Crystal & System & Method & Remark & Result \\
\hline
Hf adatom on a free-standing 1T-HfSe$_{2}$ monolayer containing a single top-layer Se vacancy & at the transition state for passing through & r²SCAN+rVV10 & - & z − z$_{mid}$, with z$_{mid}$ the mid-plane of the sheet -1.30 angstrom; net atomic charge of Hf from Bader analysis 1.52 e; minimum Hf–Se separation 2.52 angstrom; shortest Hf–Hf interatomic distance 3.04 angstrom; structural deformation energy of the sheet 3.38 eV \\
one Y atom on free-standing monolayer h-BN with a 21.8° tilt boundary of pentagons and heptagons, with N-N bonds & where it lands from above & r²SCAN+rVV10 & this method missed its lab check & z − z$_{mid}$, with z$_{mid}$ the mid-plane of the sheet 2.17 angstrom \\
Zr adatom on free-standing single-layer 1T-PtSe$_{2}$ with a V_Pt monovacancy & where it lands from below & r²SCAN+rVV10 & this method missed its lab check; the atom pulls one of the sheet's from its place & z − z$_{mid}$, with z$_{mid}$ the mid-plane of the sheet -1.41 angstrom \\
one Na atom adsorbed on a freestanding 1H-MoS$_{2}$ monolayer bearing one upper-surface V_S, at 6% biaxial tension & where it lands from below & r²SCAN+rVV10 & this method missed its lab check & z − z$_{mid}$, with z$_{mid}$ the mid-plane of the sheet -3.41 angstrom \\
one Sc atom on free-standing monolayer 1T-PtSe2 with one Pt vacancy & where it lands from above & r²SCAN+rVV10 & this method missed its lab check; the atom pulls one of the sheet's from its place & z − z$_{mid}$, with z$_{mid}$ the mid-plane of the sheet 0.12 angstrom \\
Zr/GaS monolayer with one upper-face S monovacancy (one Zr atom, no substrate) & where it lands from below & r²SCAN+rVV10 & this method missed its lab check & z − z$_{mid}$, with z$_{mid}$ the mid-plane of the sheet -3.40 angstrom \\
one Cd atom on free-standing monolayer 1T-PtS2 with one S vacancy in the upper face & where it lands from above & r²SCAN+rVV10 & this method missed its lab check & z − z$_{mid}$, with z$_{mid}$ the mid-plane of the sheet 1.70 angstrom \\